## SnGe4Si (Imm2, orthorhombic)
MS2 results
remark: doubtful: the gap is so narrow that the bands may be inverted
hole mass (harmonic mean over directions): 0.071 m_e

## NiO (R-3m)
DD-PBE0 results
net moment: 0.00 μB per atom

## MgAs2 (I4122, tetragonal)
r2SCAN results
elastic constant C44: 27.08 GPa
highest zone-centre vibration of the computed cell: 297.3 cm⁻¹
Poisson's ratio (Hill average): 0.294

## HfGe2Si3N8 (R-3m, rhombohedral)
GLLB-SC results
hole mass (harmonic mean over directions): 0.585 m_e